According to r2SCAN meta-GGA, an In atom (with a share of the trapped electrons; neighbours O at 2.06, 2.15 and 2.33 Å; nearest metal Zn at 2.61 Å; 5.18 Å from the defect) at interstitial H (charge -1; as a hydroxyl; nearest metals Zn at 2.3 Å, Zn at 2.3 Å, Zn at 2.5 Å, Zn at 2.5 Å and In at 2.6 Å) in amorphous In-Zn oxide (In:Zn = 1:5) (remark: such values missed their lab check, which had only other elements; a learned potential made the glass; it may ionize in a larger cell; metals trap two of the electrons, and in HSE06 such forms are almost never as stable as charge +1) has a quadrupole coupling C_Q of ¹¹⁵In of -374 MHz and a field-gradient asymmetry η of 0.58. At the r²SCAN molecular dynamics level, one impact of a neutral 25 eV Ar atom on monoclinic HfO<sub>2</sub>(-111) after fluorination to a coverage of 18.3 F/nm² (incident at 75° from the normal, on a line that passes 0.66 Å from F 1.8 Å above the top and 1.29 Å from F 1.0 Å above the top, slab at 0 K, depths below the host's highest atom, negative above it) (remark: one trajectory, not a mean) shows a kinetic energy of the projectile (at 36.7 fs) of 24.91 eV, a kinetic energy of the projectile (at 42.7 fs) of 24.84 eV, a kinetic energy of the projectile (at 60.5 fs) of 24.61 eV, a kinetic energy of the projectile (at 75 fs) of 17.79 eV, a kinetic energy of the projectile (at 102.9 fs) of 15.25 eV and a kinetic energy of the projectile (at 125.6 fs) of 15.27 eV.